DFT results

bare W(110), tricarbonyl(trimethylenemethane)ruthenium adsorbed on a full inhibitor layer of (dimethylamino)trimethylsilane (bound by SiMe3(NMe2) → SiC5H14N* + ½ H2; 2.0 per nm²), 1.48 nm² cell; rev-vdW-DF2//r2SCAN+rVV10 (remark: not checked against measurements; it binds more strongly between the inhibitors); adsorption energy for molecular (undissociated) adsorption, negative if favourable -0.29 eV